Computed values

When interstitial Li inside the layer in free-standing monolayer 2H-MoTe2 is calculated with HSE06 hybrid DFT (remark: the same atoms are lower as another defect; such sites, shapes and spins missed their lab check), the Bader charge of the Li atom (charge -1) is 0.80 e, the distance from the Li atom to its nearest neighbour, Mo (charge -2) is 2.38 Å and the Bader charge of the Li atom (charge -2) is 0.80 e. We ran r2SCAN meta-GGA on interstitial Li in beta-Si3N4 (space group P63/m) and found that its Bader charge of the Li atom (defect charge +1) is 0.91 e. When Li in an interstitial position in rock-salt MgO is calculated with r2SCAN meta-GGA, the Bader charge of the Li atom (defect charge +1) is 0.82 e. We ran r2SCAN meta-GGA on Li in an interstitial position in polar orthorhombic HfO2 (space group Pca21, no. 29) and found that its Bader charge of the Li atom (defect charge +1) is 0.86 e. We ran r2SCAN meta-GGA on Li in an interstitial position in C-type Sc2O3 and found that its Bader charge of the Li atom (defect charge +1) is 0.86 e. When Li on Cd's site in wurtzite CdS (space group P63mc) is calculated with r2SCAN+rVV10, the Bader charge of the Li atom (defect charge +1) is 0.88 e and the Bader charge of the Li atom (defect charge -1) is 0.89 e. We ran r2SCAN meta-GGA on Li substituting for Ga in ZnInGaO4 (space group R3m, no. 160) and found that its Bader charge of the Li atom (defect charge -2) is 0.90 e. We ran r2SCAN+rVV10 on Li substituting for Sn in romarchite (SnO) and found that its Bader charge of the Li atom (defect charge -1) is 0.90 e. When interstitial Li in monoclinic ZrO2 (space group P21/c) is calculated with r2SCAN meta-GGA (remark: this charge state isn't settled), the Bader charge of the Li atom (defect charge +1) is 0.87 e and the Bader charge of the Li atom (defect charge -1) is 0.85 e. When Li substituting for Zn in zinc-blende ZnTe is calculated with r2SCAN+rVV10, the Bader charge of the Li atom (defect charge -1) is 0.86 e. We ran r2SCAN meta-GGA on Li substituting for Al in wurtzite AlN (remark: this charge state isn't settled) and found that its Bader charge of the Li atom (defect charge 0) is 0.87 e. When Li in an interstitial position in α-GaN is calculated with r2SCAN meta-GGA, the Bader charge of the Li atom (defect charge +1) is 0.85 e.